Calculations on a Ga atom (bonded to 5 O; 3.45 Å from the defect) at interstitial H (charge -1; as H on metal; nearest metals In at 1.8 Å, In at 2.1 Å, Ga at 2.7 Å, In at 3.2 Å and Ga at 3.4 Å) in amorphous In-Ga-O with In:Ga = 1:1 with r2SCAN (remark: such values missed their lab check; a learned potential made the glass; usually not the lowest form at this charge; includes a lasting rearrangement of the glass) yield a C_Q (e²qQ/h) of ⁷¹Ga of -13.2 MHz and a quadrupolar asymmetry of 0.49.
With HSE06 on r²SCAN geometries, we obtain for a Ga atom (neighbours O at 1.79, 1.84, 1.88 and 1.89 Å; nearest metal Ga at 2.96 Å; 1.93 Å from the defect) at an O vacancy (charge +2; the missing O was bonded to 1 In and 2 Ga; nearest metals Ga at 1.9 Å, Ga at 2.3 Å, In at 2.5 Å, In at 3.0 Å and Ga at 3.2 Å) in amorphous In-Ga-Zn oxide (In:Ga:Zn = 2:3:1) (remark: such values missed their lab check; a learned potential made the glass) a C_Q (e²qQ/h) of ⁷¹Ga of 20.3 MHz and a quadrupolar asymmetry of 0.41.
Calculations on a Ga atom (bonded to 4 O; 3.47 Å from the defect) at an O vacancy (charge +2; the missing O was bonded to 2 Ga and 1 Zn; nearest metals Ga at 1.6 Å, Ga at 2.4 Å, Zn at 2.7 Å, Ga at 3.0 Å and Ga at 3.5 Å) in amorphous indium gallium zinc oxide with an atomic ratio of In:Ga:Zn = 1:4:1 with r2SCAN (remark: such values missed their lab check; a learned potential made the glass; includes a lasting rearrangement of the glass) yield a C_Q (e²qQ/h) of ⁷¹Ga of -15.6 MHz and a quadrupolar asymmetry of 0.79.
With HSE06 on r²SCAN geometries, we obtain for a Ga atom (bonded to 4 O and 1 H; to 4 O without the defect; 1.79 Å from the defect) at an O vacancy holding one H (charge -1; as H on metal; the missing O was bonded to 2 Ga and 1 Zn; nearest metals Ga at 1.6 Å, Ga at 1.6 Å, Zn at 2.3 Å, Ga at 2.9 Å and Ga at 3.1 Å) in amorphous Ga-Zn oxide (Ga:Zn = 5:1) (remark: such values missed their lab check; a learned potential made the glass; metals trap two of the electrons) a C_Q (e²qQ/h) of ⁷¹Ga of -18.2 MHz.